Computed values

At the MVS level, Mg2SnO4 (C2/m) (+1.5% uniaxial strain along [100], other dimensions held) shows a computed minimum direct band gap of 3.786 eV.